compound, symmetry, system, functional, result, observed
CaTi(BO3)2, R-3, (10-17) surface, r²SCAN, surface energy 0.9 J/m2, -
InSiP, Imm2, -, r²SCAN+rVV10, density 4.11 g/cm³; energy above competing phases 53 meV/atom; cohesive energy 3.85 eV/atom, -
V4Mn5O12, C2/c, -, "HSE06, on the structure from r²SCAN+U, of the electrons alone, at long wavelengths", refractive index 2.270; birefringence 0.176, -
ordered In0.75Al0.25P, I-42m, -, r²SCAN, volume 24 Å³/atom, -
Ni2Ca5As, I4/mcm, -, r²SCAN, bulk modulus 41 GPa, -
CoFe7, Im-3m, -, r²SCAN, formation energy -0.1 eV/atom, -
Al2AgSc(001) slab, Pnma, -, r²SCAN, work function 3.7 eV, -
CdSc6Te2, Pnma, -, GGA-PBEsol, formation energy -0.6 eV/atom, -
sinoite (Si2ON2), -, -, "PBEsol, of the electrons alone, at long wavelengths", refractive index 1.845; birefringence 0.111, "refractive index = 1.74 (sinoite, at 589 nm, least principal value)"
Ga-jadeite (GaNaSi2O6), -, -, r²SCAN, shear modulus 75 GPa; Young's modulus 188 GPa, -
Cu2BaKTe4, I4mm, "wavelength: 633, thickness: 10", "PBEsol, for the best-conducting or the mean polarisation", energy of the lowest plasmon for the best-conducting or the mean polarisation 1.91 eV, -
ScCa2SbO6, P21/c, -, r²SCAN, density 4.68 g/cm³; energy above competing phases -54 meV/atom; cohesive energy 5.74 eV/atom, -
Pd5Sr4As3, P-6m2, -, r²SCAN, volume 24 Å³/atom, -
ZnSiN2, Pmc21, -, r²SCAN, density 4.92 g/cm³; cohesive energy 4.84 eV/atom, -
CdGeP2 chalcopyrite, -, -, "r²SCAN, quasi-harmonic to first order", mean linear thermal expansion at 300 K by r2SCAN 6.0 10⁻⁶/K; mean linear thermal expansion from 300 to 1000 K by r2SCAN 6.8 10⁻⁶/K; mean Grüneisen parameter at 300 K by r2SCAN 0.80; thermal pressure coefficient at 300 K by r2SCAN 1.31 MPa/K, linear thermal expansion coefficient = 3.2 10⁻⁶/K (300 K)
Al4NiSr, Cmcm, -, r²SCAN, magnetic moment 0.0 μB/atom, -